r²SCAN+rVV10 predicts that the reaction In-O + H2O → In-OH + H-O of one molecule with one In-O bond in a-InGaZnO₄ (at one 2.09 Å bond picked as typical, with the attacked In bonded to 5 O, and the leaving O to 1 Ga, 1 Zn and 1 In at angles of 102° and 137° to the bond, with the molecule beside it, before it reacts) (remark: a learned potential made the glass; other bonds change too) has a distance from the attacked In to the leaving O of 2.15 Å, a distance from the attacked In to the molecule's O of 4.00 Å, a distance from the molecule's O to the transferred H of 1.03 Å and a distance from the leaving O to the transferred H of 1.51 Å.
r²SCAN+rVV10 predicts that the reaction In-O + H2O → In-OH + H-O of one molecule with one In-O bond in a-In₂O₃ (at one 2.23 Å bond picked as typical, with the attacked In bonded to 6 O, and the leaving O to 4 In at angles of 101°, 103° and 114° to the bond, at the transition state) (remark: a learned potential made the glass; other bonds change too) has a distance from the attacked In to the leaving O of 2.71 Å, a distance from the attacked In to the molecule's O of 2.29 Å, a distance from the molecule's O to the transferred H of 1.42 Å and a distance from the leaving O to the transferred H of 1.00 Å.